With DFT (PBEsol), we obtain for hexagonal InAs (space group No. 194) a DOS within ~0.4 eV of EF of 0.428 states/eV per atom and a maximum zone-centre phonon frequency ω_max of the modelled cell of 170.3 cm⁻¹.
With rMS-RPBEl, we obtain for triclinic LiCuGa2Se3S (space group No. 1) an electron effective mass m* of 0.18 m₀.
With DFT (PBEsol), we obtain for trigonal ordered Cd0.125Zn0.875S0.625Se0.375 (space group No. 156) a ΔEf of -0.72 eV per atom.
Calculations on tetragonal AgAu2InSb2 (space group No. 115) with r2SCAN meta-GGA yield a ΔEf of -0.06 eV per atom.